{"formula": "Ta2TiCo9", "sg": "R3m", "xc": "MACE-MPA-0 (machine-learned potential)", "energy of formation [eV per atom]": -0.23}
{"formula": "BaZnSb2", "sg": "P4/nmm", "case": "+2.4% biaxial strain in the (001) plane, other dimensions held", "xc": "HSE12s", "calculated band gap [eV]": 0.00}